Calculations on Se(Al)^0 (site 1 of 2) in Al2ZnSeTe3 (P1, triclinic) (35-atom supercell) with r2SCAN yield an avg. 1NN radial relaxation around the defect (+ outward, − inward) of 0.267 angstrom and a maximum host-atom displacement Δr_max of 0.335 angstrom.